Calculated properties

formula, space group, case, method, remark, result
tetragonal SrTiO3, -, "titanium-site chromium (Cr_Ti), net spin 1 μB at charge +1 and 2 μB at charge 0", DD-r2SCAN, depends on the cell's size; may include a distortion of the host itself, (+/0) CTL above the VBM 0.98 eV; (+/0) CTL below the CBM 2.77 eV
α-Al2O3, R-3c, "F on O's site next to interstitial H, net spin 1 μB at charge +3 and 0 μB at charge +2, in a metastable form at charge +3", HSE06 hybrid DFT, the pair isn't bound at some charges, (3+/2+) CTL above the VBM 0.12 eV; (3+/2+) CTL below the CBM 7.99 eV
bixbyite Y2O3, -, "hafnium-oxygen pair (Hf_Y–O_i), in its lowest form at each charge", r2SCAN meta-GGA, one charge would lose its carrier to a band; not checked against measurements, (−/2−) CTL above the VBM 4.78 eV; pressure coefficient of ε(-1/-2) − EV 23 meV/GPa; pressure coefficient of EC − ε(-1/-2) 4 meV/GPa
wurtzite ZnO, P63mc, Ru on Zn's site, DD-RSH-CAM, less sure for a partly filled d or f shell; a charge may not be stable; the host's gap may be too wide, (2+/+) CTL above the VBM 2.51 eV; (2+/+) CTL below the CBM 1.43 eV
c-BAs, -, "arsenic-site vacancy (V_As), net spin 1 μB at charge 0 and 0 μB at charge -1", HISS, the same atoms are lower as another defect; the spin is unsure; may be a broken-symmetry spin state; this method missed its lab check, (0/−) CTL above the VBM 1.16 eV; (0/−) CTL below the CBM 0.99 eV
zinc-blende AlAs, F-43m, "Be on Al's site next to Be on Al's site, in its lowest form at each charge", r2SCAN meta-GGA, the pair may not be bound; not checked against measurements, (−/2−) CTL above the VBM 0.35 eV; pressure coefficient of ε(-1/-2) − EV 3 meV/GPa; pressure coefficient of EC − ε(-1/-2) -23 meV/GPa
monoclinic ZrO2, -, "fluorine-yttrium pair (F_O–Y_Zr), in its lowest form at each charge", HSEsol, not checked against measurements, (+/0) CTL above the VBM 0.27 eV; pressure coefficient of ε(+1/0) − EV 11 meV/GPa; pressure coefficient of EC − ε(+1/0) -5 meV/GPa
cubic La2O3, Ia-3, interstitial Ti, DD-RSH-CAM, a lower state may be missing; less sure for a partly filled d or f shell; r2SCAN misplaces the host's 4f levels; the host's gap may be too wide; this method missed its lab check, (4+/3+) CTL above the VBM 3.83 eV; (4+/3+) CTL below the CBM 2.38 eV; (3+/2+) CTL above the VBM 4.51 eV; (3+/2+) CTL below the CBM 1.71 eV
Sb_Bi in free-standing monolayer BiOCl, -, -, rev-vdW-DF2, such values missed their lab check, (0/2−) CTL above the VBM 3.58 eV; (0/2−) CTL below the CBM -0.83 eV; ε(0/-2) − E_vac -4.08 eV; (2+/0) CTL above the VBM 0.38 eV; (2+/0) CTL below the CBM 2.37 eV; ε(+2/0) − E_vac -7.28 eV
4H-SiC, P6_3mc, "scandium-hydrogen pair (Sc_Si–H_i), on the quasi-cubic site of Si, net spin 1 μB at charge -1 and 0 μB at charge -2, in a metastable form at charge -1", HISS, one charge is never the lowest (negative U); this method missed its lab check, (−/2−) CTL above the VBM 1.53 eV; (−/2−) CTL below the CBM 2.15 eV
cristobalite-like GeSe2, I-42d, germanium-site calcium (Ca_Ge), r2SCAN+rVV10 with HSE06 band edges, -, (0/2−) CTL above the VBM 1.14 eV; (0/2−) CTL below the CBM 1.24 eV
InGaZnO4, P2/m, "nitrogen-vacancy pair (N_O–V_Zn), with its cations ordered, on the O site with 2 Ga + 2 Zn neighbours at a mean 1.99 Å, net spin 2 μB at charge +1 and 1 μB at charge 0", HSE06 hybrid DFT, one charge is never the lowest (negative U), (+/0) CTL above the VBM 2.33 eV; (+/0) CTL below the CBM 0.69 eV
one excess Ir atom in amorphous carbon hydrogenated to 36 at.% H, -, mean over cells' lowest sites, DD-PBE0 on r2SCAN geometries, not checked against measurements; the glass is a bond-switching model; charge or spin leaves the guest in some cells, (+/0) CTL above the VBM 0.74 eV; (0/−) CTL above the VBM 2.41 eV
wurtzite AlN, -, "aluminum-site technetium (Tc_Al), net spin 0 μB at charge 0 and 1 μB at charge -1, in a metastable form at charge -1", HISS, this method missed its lab check, (0/−) CTL above the VBM 4.72 eV; (0/−) CTL below the CBM 1.89 eV
rutile TiO2, -, molybdenum in an interstitial position (Mo_i), G0W0 from r2SCAN + r2SCAN relaxation energies, a lower state may be missing; less sure for a partly filled d or f shell; an unsure finite-size correction; the host's gap is unsure; the guest may have taken a host atom's site; not converged with the cell's size; not checked against measurements, (6+/4+) CTL above the VBM 2.24 eV
cubic Sc2O3, Ia-3, "scandium-site iridium (Ir_Sc), on the 8a site with 6 O neighbours at a mean 2.12 Å", DD-RSH-CAM, "spin-orbit coupling matters here, and is left out; less sure for a partly filled d or f shell; the host's gap may be too wide", (3+/2+) CTL above the VBM 1.24 eV; (3+/2+) CTL below the CBM 6.04 eV; (2+/+) CTL above the VBM 2.15 eV; (2+/+) CTL below the CBM 5.13 eV; (+/0) CTL above the VBM 3.10 eV; (+/0) CTL below the CBM 4.18 eV
ordered Hf0.5Zr0.5O2, Pc, "aluminum-tungsten pair (Al_Zr–W_Hf), an ordered alloy, in its lowest form at each charge", r2SCAN meta-GGA, its two charges lie on unlike sites or axes; not checked against measurements, (0/−) CTL above the VBM 3.09 eV; pressure coefficient of ε(0/-1) − EV 22 meV/GPa; pressure coefficient of EC − ε(0/-1) -9 meV/GPa
ordered GeSe0.75S0.25, P-1, "sulfur-site bromine (Br_S), an ordered alloy", r2SCAN+rVV10 with HSE06 band edges + a hydrogenic model with r2SCAN's band mass, this method missed its lab check, (+/0) CTL above the VBM 1.44 eV; (+/0) CTL below the CBM 0.01 eV
ordered inverse spinel Zn2SnO4, P4_122, "zinc-site tungsten (W_Zn), on the 4a site with 6 O neighbours at a mean 2.13 Å", HSE06 hybrid DFT, "a lower state may be missing; spin-orbit coupling matters here, and is left out; less sure for a partly filled d or f shell; the host's gap may be too narrow", (4+/3+) CTL above the VBM 1.36 eV; (4+/3+) CTL below the CBM 1.95 eV; (3+/2+) CTL above the VBM 2.27 eV; (3+/2+) CTL below the CBM 1.04 eV
CuAu-type In0.5Ga0.5As, -, "sulfur-vacancy pair (S_As–V_In), an ordered alloy, in its lowest form at each charge", HSE06 hybrid DFT, not checked against measurements, (−/2−) CTL above the VBM 0.47 eV; pressure coefficient of ε(-1/-2) − EV 5 meV/GPa; pressure coefficient of EC − ε(-1/-2) 98 meV/GPa
interstitial Co in amorphous Zr2Al2O7, -, mean over cells' lowest sites, DD-PBE0 on r2SCAN geometries, not checked against measurements; a learned potential made the glass, (3+/2+) CTL above the VBM 1.53 eV; (2+/+) CTL above the VBM 3.94 eV
single F atom adsorbed on free-standing puckered SnSe monolayer, -, -, HSE06 hybrid DFT, such values missed their lab check, (+/−) CTL above the VBM 0.48 eV; (+/−) CTL below the CBM 1.12 eV; ε(+1/-1) − E_vac -4.29 eV
baddeleyite-type HfO2, -, "sulfur-tantalum pair (S_O–Ta_Hf), in its lowest form at each charge", HSE06 hybrid DFT, its two charges lie on unlike sites or axes; not checked against measurements, (+/0) CTL above the VBM 4.31 eV; pressure coefficient of ε(+1/0) − EV 11 meV/GPa; pressure coefficient of EC − ε(+1/0) -10 meV/GPa
ordered PbZr0.5Ti0.5O3, R3m, "lead-site vanadium, on the 3a site with 9 O neighbours at a mean 2.77 Å", DD-RSH-CAM, less sure for a partly filled d or f shell; the carriers may be the host's own; a charge may not be stable; this method missed its lab check, (0/−) CTL above the VBM 3.15 eV; (0/−) CTL below the CBM 1.26 eV; (−/3−) CTL above the VBM 3.65 eV; (−/3−) CTL below the CBM 0.77 eV
diamond cubic Si, Fd-3m, "germanium-zinc pair (Ge_Si–Zn_Si), net spin 1 μB at charge -1 and 0 μB at charge -2", DD-r2SCAN, -, (−/2−) CTL above the VBM 0.67 eV; (−/2−) CTL below the CBM 0.48 eV
ceria (CeO2), Fm-3m, interstitial P, DD-RSH-CAM, a lower state may be missing; r2SCAN misplaces the host's 4f levels; this method missed its lab check, (4+/−) CTL above the VBM 3.81 eV; (4+/−) CTL below the CBM 1.33 eV
ordered AlSb0.125As0.875, F-43m, "aluminum-site molybdenum (Mo_Al), an ordered alloy, on the 16e site with 3 As + 1 Sb neighbours at a mean 2.49 Å", HSE06 hybrid DFT, less sure for a partly filled d or f shell, (+/0) CTL above the VBM 0.96 eV; (+/0) CTL below the CBM 0.71 eV
zinc-blende InP, F-43m, "Be on In's site next to P on In's site, in its lowest form at each charge", DD-r2SCAN, -, (+/0) CTL above the VBM 1.11 eV; pressure coefficient of ε(+1/0) − EV 17 meV/GPa; pressure coefficient of EC − ε(+1/0) 71 meV/GPa
beta-Ga2O3, -, "gallium-site sodium (Na_Ga), on the Ga site with 6 O neighbours at a mean 2.00 Å, net spin 1 μB at charge +1 and 0 μB at charge 0", DD-r2SCAN, -, (+/0) CTL above the VBM 1.73 eV; (+/0) CTL below the CBM 3.81 eV
bixbyite In2O3, Ia-3, "tin-vacancy pair (Sn_In–V_In), on the In site with 6 O neighbours at a mean 2.18 Å and the In site with 6 O neighbours at a mean 2.19 Å, net spin 1 μB at charge -1 and 0 μB at charge -2, in a metastable form at charge -2", HISS, one charge is never the lowest (negative U); this method missed its lab check, (−/2−) CTL above the VBM 2.13 eV; (−/2−) CTL below the CBM 1.42 eV
2H-MoSe2, -, molybdenum-site platinum (Pt_Mo), G0W0 from r2SCAN + r2SCAN+rVV10 relaxation energies, "spin-orbit coupling matters here, and is left out; less sure for a partly filled d or f shell; not converged with the cell's size; not checked against measurements", (0/−) CTL above the VBM 0.63 eV
romarchite (SnO), -, sodium in an interstitial position (Na_i), DD-RSH-CAM + a hydrogenic model with r2SCAN's band mass, an unsure finite-size correction; a lower state may be missing; the host's gap may be too wide; this method missed its lab check, (+/0) CTL above the VBM 0.55 eV